Computed values

Task: estimate the GGA-PBE result for the (100) surface of WMoSi4 in Cmmm (4.6 Å film).
Answer: mean distance to the closest neighbouring atom 2.533 Å, slab thickness d between the centres of the outermost atoms 2.486 Å and shortest interatomic distance d_min 2.526 Å

Task: estimate the GGA-PBEsol result for the (001) facet of HfPdSi in Pnma, no. 62 (3.8 Å film).
Answer: mean distance to the closest neighbouring atom 2.462 Å, slab thickness d between the centres of the outermost atoms 2.140 Å and shortest interatomic distance d_min 2.358 Å

Q: What does GGA-PBE give for the (11-20) surface of In2CTe in R3m (6.0 Å film)?
A: The mean distance to the closest neighbouring atom is 2.360 Å, the slab thickness d between the centres of the outermost atoms is 4.808 Å and the shortest interatomic distance d_min is 2.146 Å.

Q: What does GGA-PBEsol give for a two-dimensional crystal of Sn2Ge2S4TeSe3?
A: The mean distance to the closest neighbouring atom is 2.528 Å, the geometric thickness (center to center of the outermost atoms) is 3.308 Å, the unit-cell parameter a is 7.193 Å, the lattice constant b is 12.66 Å, the average nearest-neighbor distance around Se (CN = 3) is 2.611 Å and the average nearest-neighbor distance around Te (CN = 3) is 2.826 Å.

Q: What does GGA-PBE give for the (110) facet of NbNO in I4_1md, no. 109 (5.6 Å film)?
A: The mean distance to the closest neighbouring atom is 1.886 Å, the slab thickness d between the centres of the outermost atoms is 4.812 Å and the shortest interatomic distance d_min is 1.847 Å.

Task: estimate the GGA-PBE result for the (11-20) facet of TaWMo in P3m1, no. 156 (9.1 Å film).
Answer: mean distance to the closest neighbouring atom 2.687 Å, slab thickness d between the centres of the outermost atoms 6.819 Å and shortest interatomic distance d_min 2.657 Å

Q: What does r²SCAN give for a sheet of Ta2MoO8?
A: The mean distance to the closest neighbouring atom is 1.806 Å, the geometric thickness (center to center of the outermost atoms) is 4.642 Å, the unit-cell parameter a is 3.762 Å, the lattice constant b is 19.48 Å and the average nearest-neighbor distance for tantalum atoms is 1.707 Å.

Q: What does r²SCAN give for the (110) facet of zinc-blende boron monophosphide (20.8 Å film)?
A: The mean distance to the closest neighbouring atom is 1.946 Å, the slab thickness d between the centres of the outermost atoms is 19.49 Å and the shortest interatomic distance d_min is 1.889 Å.

Task: estimate the r²SCAN result for the (001) facet of rock-salt magnesium monoxide (6.3 Å film).
Answer: mean distance to the closest neighbouring atom 2.088 Å, slab thickness d between the centres of the outermost atoms 4.243 Å and shortest interatomic distance d_min 2.079 Å

Q: What does GGA-PBEsol give for the (10-11) facet of ilmenite cadmium metatitanate (13.0 Å film)?
A: The mean distance to the closest neighbouring atom is 1.917 Å, the slab thickness d between the centres of the outermost atoms is 12.38 Å and the shortest interatomic distance d_min is 1.757 Å.

Task: estimate the GGA-PBE result for the (110) facet of rock-salt stannous telluride (9.0 Å film).
Answer: mean distance to the closest neighbouring atom 2.997 Å, slab thickness d between the centres of the outermost atoms 6.967 Å and shortest interatomic distance d_min 2.995 Å

Task: estimate the GGA-PBE result for the (001) facet of C49 hafnium disilicide (7.3 Å film).
Answer: mean distance to the closest neighbouring atom 2.523 Å, slab thickness d between the centres of the outermost atoms 5.739 Å and shortest interatomic distance d_min 2.386 Å

Q: What does GGA-PBE give for a slab model of the (10-10) surface of CuNiTe2 (about 7 Å thick, with S for the outermost Te)?
A: The mean distance to the closest neighbouring atom is 2.508 Å, the geometric thickness (center to center of the outermost atoms) is 4.866 Å and the distance from a substituted site to the nearest host atom in the film is 2.509 Å.

Task: estimate the GGA-PBEsol result for a two-dimensional crystal of HfZrP2ICl.
Answer: mean distance to the closest neighbouring atom 2.598 Å, geometric thickness (center to center of the outermost atoms) 3.666 Å, unit-cell parameter a 7.518 Å, lattice constant b 7.670 Å, average nearest-neighbor distance around Cl (CN = 3) 2.708 Å and average nearest-neighbor distance around I (CN = 3) 3.025 Å

Task: estimate the GGA-PBE result for the (11-20) surface of CuInTe2 in P3m1 (4.4 Å film).
Answer: mean distance to the closest neighbouring atom 2.589 Å, slab thickness d between the centres of the outermost atoms 2.736 Å and shortest interatomic distance d_min 2.523 Å

Q: What does GGA-PBE give for the (100) surface of TaNbN2 in Imm2 (4.4 Å film)?
A: The mean distance to the closest neighbouring atom is 2.109 Å, the slab thickness d between the centres of the outermost atoms is 2.822 Å and the shortest interatomic distance d_min is 2.049 Å.

Q: What does LDA give for the (100) facet of Sc2InN3 in C2/m, no. 12 (4.7 Å film)?
A: The mean distance to the closest neighbouring atom is 2.166 Å, the slab thickness d between the centres of the outermost atoms is 3.209 Å and the shortest interatomic distance d_min is 2.119 Å.

Q: What does LDA give for the (110) surface of cubic K3Sb in Fm-3m (8.7 Å film)?
A: The mean distance to the closest neighbouring atom is 3.383 Å, the slab thickness d between the centres of the outermost atoms is 6.573 Å and the shortest interatomic distance d_min is 3.262 Å.

Q: What does PBE+D3(BJ) give for a two-dimensional crystal of dibismuth tritelluride in R-3m, no. 166 (2 layers)?
A: The mean distance to the closest neighbouring atom is 3.093 Å, the geometric thickness (center to center of the outermost atoms) is 17.68 Å and the mean interlayer spacing ⟨d⟩ is 10.14 Å.

Q: What does PBE+D3(BJ) give for a two-dimensional crystal of Sn3S4Se2 in C2/m, no. 12 (1 layer)?
A: The mean distance to the closest neighbouring atom is 2.607 Å, the geometric thickness (center to center of the outermost atoms) is 3.293 Å, the unit-cell parameter a is 3.714 Å and the lattice constant b is 19.26 Å.

Q: What does GGA-PBEsol give for the (110) facet of Fe4Co in I4/m, no. 87 (8.9 Å film)?
A: The mean distance to the closest neighbouring atom is 2.397 Å, the slab thickness d between the centres of the outermost atoms is 7.834 Å and the shortest interatomic distance d_min is 2.350 Å.

Task: estimate the GGA-PBE result for a slab model of the (010) surface of YScInN3 (about 7 Å thick (on the ordered crystal's own axes), with Ga for the outermost Y).
Answer: mean distance to the closest neighbouring atom 2.214 Å, geometric thickness (center to center of the outermost atoms) 4.665 Å and distance from a substituted site to the nearest host atom in the film 2.106 Å

Q: What does GGA-PBEsol give for the (001) facet of rutile tungsten(IV) oxide in P4_2/mnm, no. 136 (8.0 Å film)?
A: The mean distance to the closest neighbouring atom is 1.961 Å, the slab thickness d between the centres of the outermost atoms is 6.711 Å and the shortest interatomic distance d_min is 1.921 Å.

Q: What does PBE+D3(BJ) give for a two-dimensional crystal of W3S4Se2 in Cm, no. 8 (2 layers)?
A: The mean distance to the closest neighbouring atom is 2.435 Å, the geometric thickness (center to center of the outermost atoms) is 9.525 Å and the mean interlayer spacing ⟨d⟩ is 6.219 Å.